{"formula": "OH-terminated α-cristobalite SiO2(101) with 4.9 single Si-OH groups per nm²", "case": "band of the bend of OH bonded to Si (3 modes per cell) at the reacting site after the step O-H* + Mo(NMe2)4 → O-Mo(NMe2)3* + HNMe2, A_cell = 1.6 nm²", "xc": "r²SCAN+rVV10", "remark": "not checked against measurements; the product may have lower forms", "infrared intensity per cell for polarization perpendicular to the surface [km/mol]": 94}